At the r²SCAN+rVV10 level, adsorbed SiH$_2$I$_2$ on bare Al(111) (intact molecule, surface coverage 0.91 nm^-2) shows a change in work function on adsorption (ΔΦ) of 0.42 eV.